Calculated properties

When diffusion of the interstitial O along the Σ11 (113)[1-10] symmetric tilt grain boundary in L12 Al3Sc is calculated with r²SCAN (remark: not checked against measurements), the point-defect segregation energy from bulk Al3Sc (negative if exothermic) is -1.14 eV.